Simulation summary

ScCo₃C in Pm-3m, cubic, In at infinite dilution / r²SCAN (remark: it replaces Sc) / heat of solution at saturation: 1.70 eV / change of volume: -0.8 Å³ per solute atom
LaAlGe in I4₁md, tetragonal, Bi at infinite dilution / r²SCAN (remark: it replaces Ge) / heat of solution at saturation: 1.49 eV / change of volume: 15.8 Å³ per solute atom
IrSn4 in P3121, dilute Pt solute / r²SCAN (remark: it replaces Ir) / heat of solution at saturation: 0.38 eV / change of volume: 2.6 Å³ per solute atom
theta-CuAl₂, Co at infinite dilution / r²SCAN (remark: it replaces Cu) / heat of solution at saturation: 0.74 eV / change of volume: -3.4 Å³ per solute atom
RuO2 in P42/mnm, dilute C solute on O's site / r²SCAN / heat of solution at saturation: 2.94 eV / change of volume: 0.5 Å³ per solute atom
Pd7Se2 in P21/c, dilute Cu solute / r²SCAN (remark: it replaces Pd) / heat of solution at saturation: 0.44 eV / change of volume: -2.1 Å³ per solute atom
Mo₂C in P-31m, trigonal, Sn at infinite dilution / r²SCAN (remark: it replaces Mo) / heat of solution at saturation: 2.86 eV / change of volume: 5.0 Å³ per solute atom
Y₃Ag₂Al₇ in R-3m, rhombohedral, In at infinite dilution / r²SCAN (remark: it replaces Al) / heat of solution at saturation: 0.34 eV / change of volume: 7.1 Å³ per solute atom
CrB-type ZrSi, Sb at infinite dilution / r²SCAN (remark: it replaces Si) / heat of solution at saturation: 1.41 eV / change of volume: 10.3 Å³ per solute atom
HfTiN₂ in P4/mmm, tetragonal, Fe at infinite dilution / r²SCAN (remark: it replaces Ti) / heat of solution at saturation: 0.92 eV / change of volume: 0.5 Å³ per solute atom / solute moment: 3.1 μB
WC-type MoN in P-6m2, dilute Cr solute / r²SCAN (remark: it replaces Mo) / heat of solution at saturation: 0.08 eV / change of volume: -1.7 Å³ per solute atom / solute moment: 2.5 μB
Y₇Rh₃ in P6₃mc, hexagonal, Sc at infinite dilution / r²SCAN (remark: it replaces Y) / heat of solution at saturation: 0.22 eV / change of volume: -7.0 Å³ per solute atom